First-principles data

formula; theory; remark; result
InPt/a-Al2O3 stack; r²SCAN with HSE06 band edges; "a learned potential made the glass; doubtful"; p-type Schottky barrier 4.107 eV
a-Si0.8La0.2O1.63N0.18/GaN interface; r²SCAN with hybrid band edges; a learned potential made the glass; valence band step from Si0.8La0.2O1.63N0.18 to GaN 1.345 eV
Zr3Al/a-Al2O3 stack; r²SCAN with HSE06 band edges; "a learned potential made the glass; doubtful"; p-type Schottky barrier 4.75 eV
a-Zn0.9Ga0.1O0.76N0.19/GaN interface; r²SCAN with hybrid band edges; a learned potential made the glass; valence band step from Zn0.9Ga0.1O0.76N0.19 to GaN -0.10 eV
a-Si0.5Ti0.5O1.22N0.52/4H-SiC interface; r²SCAN with hybrid band edges; a learned potential made the glass; valence band step from Si0.5Ti0.5O1.22N0.52 to 4H-SiC 1.274 eV
a-Sr0.8Hf0.2O1.2/GaN interface; r²SCAN with hybrid band edges; a learned potential made the glass; valence band step from Sr0.8Hf0.2O1.2 to GaN 0.124 eV
a-PrYO3/4H-SiC interface; r²SCAN with hybrid band edges; "a learned potential made the glass; 4f levels left out"; valence band step from PrYO3 to 4H-SiC 2.163 eV
Bi/a-Al2O3 stack; r²SCAN with HSE06 band edges; "a learned potential made the glass; doubtful"; p-type Schottky barrier 4.053 eV